Simulation summary

Q: What does RPBE on rescaled rev-vdW-DF2 geometries give for Ga in place of one Si atom 3.1 Å below the Ni-terminated δ-Ni2Si(100) surface (axes b < a < c) (remark: the same calculation in rev-vdW-DF2 missed its lab check on pure metals)?
A: The seg. energy (ref. like site at depth 3.5 Å, negative favors this site) is 0.05 eV.

Q: What does LAK on r²SCAN geometries give for an H atom (neighbours In at 1.75 Å (which has 3 O); nearest O at 2.75 and 2.99 Å) at interstitial H (charge -1; as H on metal; nearest metals In at 1.7 Å, In at 3.1 Å, In at 3.2 Å, Ga at 3.4 Å and Ga at 3.5 Å) in amorphous In-Ga-Zn oxide (In:Ga:Zn = 2:2:1) (remark: such values missed their lab check, which had only other elements; a learned potential made the glass; usually not the lowest form at this charge; includes a lasting rearrangement of the glass)?
A: The ²H C_Q is 0.058 MHz and the asymmetry η$_Q$ of the quadrupole coupling tensor is 0.09.

Q: What does HISS give for N on O's site in amorphous Ga-Zn oxide (Ga:Zn = 2:1) (at an O site originally bonded to Ga at 1.81 Å, Ga at 1.88 Å, Zn at 1.99 Å, Fermi level at the conduction band minimum, against ½N2 and ½O2) (remark: a learned potential made the glass; not checked against measurements, and a related check on crystals missed; a single hole may be bound too weakly; one site in one model)?
A: The ΔE$_f$ (charge 0) is 4.59 eV.

Q: What does HSE06 ΔSCF give for an O atom (bonded to 2 Si at 1.63 Å with an angle of 135°; 2.9 Å into the amorphous SiO2 from the Si/SiO2 interface at the channel's upper face) in a stack of ZrO$_2$/SiO$_2$ (IL)/Si(001) (remark: atoms' shifts narrowly missed their lab check; one small model of the interface)?
A: The O 1s core-level shift relative to the mean binding energy inside the amorphous SiO$_2$ on the channel's top face is 0.03 eV.

Task: estimate the r²SCAN ΔSCF on r²SCAN+rVV10 geometries result for an N atom (bonded to 2 C and Hf) of intact adsorbed HfCp(NMe2)3 on bare a-InGaZnO$_4$ (at a coverage of 0.86/nm²) (remark: its lab check passed, but had no case like this; one small patch, and a learned potential made the glass).
Answer: N 1s BE (vs. E$_{vac}$ of the adsorbate-free surface, one-point calibration to experiment) 403.27 eV

Task: estimate the DFT-LDA result for Al$_{0.67}$Sc$_{0.33}$N:Ga (8.33 cat%), layered hexagonal structure with the layers fixed flat (zero pressure, one Al$_{28}$Sc$_{16}$Ga$_4$N$_{48}$ SQS) (remark: the same calculation in HSE06 missed its lab check).
Answer: calculated E$_g$ (counting any defect levels) 1.54 eV

Task: estimate the r²SCAN on HSE06 geometries result for Ti$_{Hf}$ in ordered Hf$_{0.5}$Zr$_{0.5}$O$_2$ (Pc, no. 7) (polar orthorhombic phase, alternating Hf/Zr (001) layers, charge state -1, S = 1/2, approximately C1 symmetry).
Answer: total spin population on the Hf atoms 0.01 electrons, total spin population on the O atoms 0.07 electrons, total spin population on the Ti atoms 0.89 electrons and total spin population on the Zr atoms 0.03 electrons

Q: What does harmonic transition-state theory on optB88-vdW//rev-vdW-DF2 give for the reaction CH3NH* → CH3* + NH* on Mo/N-terminated β-Mo2N(001) (remark: the same calculation in rev-vdW-DF2 missed its lab check on barriers)?
A: The log10(k$_1$/s⁻¹), forward step, T = 200 °C is -2.4, the log10(k$_1$/s⁻¹), forward step, T = 300 °C is 0.4, the log10(k$_1$/s⁻¹), forward step, T = 400 °C is 2.3 and the log10 of the reverse rate constant in s⁻¹ at 300 °C, per site at unit coverages is -5.2.